Calculated properties

According to transition-state theory on r2SCAN+rVV10, the reaction [C2H3O2]* + MoOF4 → F* + [C2H3O2]MoOF3* at a full inhibitor layer of acetic acid (bound by AcOH → C2H3O2* + ½ H2; 5.6 per nm²) on TiN (100), bare (10 Pa gas pressure, 1.78 nm² cell) (remark: not checked against measurements; each molecule is taken to wait as the bound ion; with estimated vibrations) has a log10 of the back-reaction rate constant in s⁻¹ at 400 °C of 7.7.
At the transition-state theory on optB88-vdW//r2SCAN+rVV10 level, the reaction SiH3(NSi2H6) → SiH2(NSi2H6)* + H* on bare W(110) surface (10 Pa gas pressure, 1.13 nm² cell) (remark: r2SCAN+rVV10 missed its lab check on sticking probabilities) shows a log10 of the back-reaction rate constant in s⁻¹ at 250 °C of 9.6 and a log10 of the reaction probability per surface collision at 250 °C of 0.0.
According to transition-state theory on ωB97M-V//r2SCAN+rVV10, the reaction O-H* + GeH4 → O-GeH3* + H2 on amorphous Al2O3 with 7.2 OH per nm² (1.11 nm² cell, gas at 10 Pa) (remark: r2SCAN+rVV10 missed its lab check on sticking probabilities; a higher saddle may lie on the way; a lower path may exist; one patch of a glass that a learned potential made; other bonds change too; the slab has a lower form) has a log10 of the back-reaction rate constant in s⁻¹ at 250 °C of -6.9 and a log10 of the reaction probability per surface collision at 250 °C of -17.8.
At the transition-state theory on rev-vdW-DF2//r2SCAN+rVV10 level, the reaction MoO2Cl2 → MoO2Cl* + Cl* at a full inhibitor layer of trimethoxy(propyl)silane (bound by Si(nPr)(OMe)3 + H* → SiC5H13O2* + CH4O; 2.5 per nm²) on a-HfO2 slab with 6.7 surface OH per nm² (10 Pa gas pressure, 1.19 nm² cell) (remark: not checked against measurements; from a constrained structure, not a true saddle; in the adsorbed product the ligand only bridges to the surface; one patch of a glass that a learned potential made; the top may be a constrained point on the way into the layer; with estimated vibrations) shows a log10 of the back-reaction rate constant in s⁻¹ at 400 °C of 5.6.
According to transition-state theory on optB88-vdW//r2SCAN+rVV10, the reaction CHO2* + H2O → HCOOH + OH* at a full inhibitor layer of HCOOH (bound by HCOOH → CHO2* + ½ H2; 7.6 per nm²) on bare Ru(0001) surface (10 Pa gas pressure, 1.57 nm² cell) (remark: r2SCAN+rVV10 missed its lab check on layers' densities and losses; other bonds change too) has a log10 of the back-reaction rate constant in s⁻¹ at 250 °C of 3.6, an Arrhenius desorption energy E_des of the gaseous product, T = 250 °C of 0.78 eV and a lg(k_des/s⁻¹) for gaseous product desorption, T = 250 °C of 12.1.
According to transition-state theory on r2SCAN+rVV10, the reaction C2F3O* → CF3* + CO* at a full inhibitor layer of CF3COOH (bound by CF3COOH → C2OF3* + O* + ½ H2; 3.9 per nm²) on bare Mo(110) surface (in-plane cell area 1.54 nm²) (remark: this method missed its lab check on layers' densities and losses; the products may lie far above their lowest places) has a log10 of the back-reaction rate constant in s⁻¹ at 250 °C of 8.4.
At the transition-state theory on optB88-vdW//r2SCAN+rVV10 level, the reaction O-H* + Ta(NMe2)5 → O-Ta(NMe2)4* + HNMe2 (Ta(NMe2)5 = pentakis(dimethylamido)tantalum) on methylated amorphous SiO2 (a model of SiOCH), with 2.8 Si-CH3 and 1.4 OH per nm² (1.45 nm² cell, gas at 10 Pa) (remark: r2SCAN+rVV10 missed its lab check on sticking probabilities; one patch of a glass that a learned potential made; the slab may have a lower form) shows a log10 of the back-reaction rate constant in s⁻¹ at 250 °C of 8.6 and a log10 of the reaction probability per surface collision at 250 °C of 0.0.
At the transition-state theory on optB88-vdW//r2SCAN+rVV10 level, the reaction MoCl5 → MoCl4* + Cl* at a full inhibitor layer of acetylacetone (enol) (bound by Hacac + OH* → C5H7O2* + H2O; 3.1 per nm²) on amorphous Ta2O5 with 4.7 OH per nm² (1.27 nm² cell, gas at 10 Pa) (remark: not checked against measurements; a product has no bond to the surface, and might desorb; a surface atom is drawn up, over an unknown barrier; from a constrained structure, not a true saddle; one patch of a glass that a learned potential made; other bonds change too; the slab has a lower form; with estimated vibrations) shows a log10 of the back-reaction rate constant in s⁻¹ at 400 °C of -1.0.
At the transition-state theory on optB88-vdW//r2SCAN+rVV10 level, the reaction C2H3O2* + H2O → AcOH + OH* at a full inhibitor layer of acetic acid (bound by AcOH → C2H3O2* + ½ H2; 6.7 per nm²) on bare Cu(111) surface (10 Pa gas pressure, 1.48 nm² cell) (remark: r2SCAN+rVV10 missed its lab check on layers' densities and losses) shows a log10 of the back-reaction rate constant in s⁻¹ at 250 °C of 8.5, an Arrhenius desorption energy E_des of the gaseous product, T = 250 °C of 0.96 eV, a lg(k_des/s⁻¹) for gaseous product desorption, T = 250 °C of 9.7 and a log10 of the reaction probability per surface collision at 250 °C of -6.1.
According to transition-state theory on rev-vdW-DF2//r2SCAN+rVV10, the reaction [C2H3O2]* + Mo(PhEt)2 → [C2H3O2]Mo(PhEt)* + PhEt (Mo(PhEt)2 = bis(ethylbenzene)molybdenum) at a full inhibitor layer of acetic acid (bound by AcOH + NH2* → C2H3O2* + NH3; 4.3 per nm²) on a-Si3N4 with 4.3 NH2/nm² and 4.3 NH/nm² (10 Pa gas pressure, 1.16 nm² cell) (remark: not checked against measurements; from a constrained structure, not a true saddle; its edge-sharing tetrahedra may be unusually reactive; one patch of a glass that a learned potential made; the slab has a lower form; the top may be a constrained point on the way into the layer; with estimated vibrations) has a log10 of the back-reaction rate constant in s⁻¹ at 250 °C of 6.5 and a log10 of the reaction probability per surface collision at 250 °C of -23.1.
At the transition-state theory on rev-vdW-DF2//r2SCAN+rVV10 level, the reaction MoO2Br2 → MoO2* + Br* + Br* (in which further bonds part too) on bare TiSi2 (C54) (001) (10 Pa gas pressure, 1.57 nm² cell) (remark: this method missed its lab check on sticking probabilities; a lower path may exist; its electronic state is in doubt; other bonds change too; the slab has a lower form) shows a log10 of the back-reaction rate constant in s⁻¹ at 250 °C of 5.9 and a log10 of the reaction probability per surface collision at 250 °C of 0.0.
According to transition-state theory on rev-vdW-DF2//r2SCAN+rVV10, the reaction N-H* + MoF6 → N-MoF5* + HF on AlN(0001) with 3/4 ML NH2 and 1/4 ML NH3 on the top-layer Al atoms (10 Pa gas pressure, 1.00 nm² cell) (remark: this method missed its lab check on sticking probabilities; a lower path may exist; a proton moves first, over the path's highest saddle; other bonds change too; the polar slab has an unscreened field) has a log10 of the back-reaction rate constant in s⁻¹ at 250 °C of 4.6 and a log10 of the reaction probability per surface collision at 250 °C of -7.5.